First-principles data

- amorphous In-Ga-Zn oxide (In:Ga:Zn = 2:1:3), Zn atom (bonded to 4 O; 3.94 Å from the defect) at an O vacancy with one H 2.6 Å away (charge -1; as H on metal; the missing O was bonded to 3 In and 1 Zn; the metals nearest to the vacant site are In at 1.8 Å, Zn at 2.3 Å, In at 2.3 Å, In at 2.6 Å and Zn at 2.8 Å): DFT-r2SCAN (remark: not checked against measurements; a learned potential made the glass; it may ionize in a larger cell; metals trap two of the electrons, and in HSE06 such forms are almost never as stable as charge +1; without the cell's charged background, about 0.2 eV higher per unit of positive charge; with the core hole its sign may differ) Zn 1s binding energy shift in the initial-state approximation, relative to the Zn mean in the pristine film 0.17 eV, initial-state ΔBE(Zn 1s) vs. the same atom without the defect 0.05 eV
- near-interface interstitial H atom in the Si$_{3}$N$_{4}$-on-GaN(1$\bar{1}$00) stack, 0.8 Å into the amorphous Si3N4 from interface 2, bonded to 1 N at charge +1, bonded to 1 Ga + 1 Si at charge -1: DFT-HSE06 (remark: one site in one model; one charge is only metastable; this method missed its lab check; includes rebonding) configuration-coordinate difference ΔQ between the +1 and 0 charge states 7.5 amu^½ Å
- reaction TaCl$_{5}$* → TaCl$_{4}$* + Cl* on Si-terminated TaSi$_{2}$(10$\bar{1}$2) precovered with 7.9 Cl per nm², 1.53 nm² cell: optB88-vdW//rev-vdW-DF2 (remark: the same calculation in rev-vdW-DF2 missed its lab check on clean surfaces' barriers; the surface itself rearranges; the layer rearranges into a lower form than its reference; the layer has a lower arrangement that the search missed; the saddle has no imaginary mode on a rigid slab; counts from the reactant's rearranged layer; the top may be too high, as its layer is in a higher form than the reactant's; may include a further rebuilding of the surface) E$_{TS}$ − E$_{IS}$, with the adsorbed reactant as initial state 1.83 eV
- hydrogen interstitial (H_i) in the vicinity of the monolayer MoS$_{2}$/a-HfO$_{2}$ interface, 0.5 Å into the amorphous HfO2 from interface 2, bonded to 1 O at charge +1, bonded to 1 Hf at charge -1: HSE06+D3(BJ) (remark: one site in one model; shallow levels aren't counted) charge state stable throughout the bandgap of single-layer MoS$_{2}$ 1 e